First-principles data

MgInZr8Ag2 (I4/mmm)
functional: HISS
volume: 22.2 Å³ per atom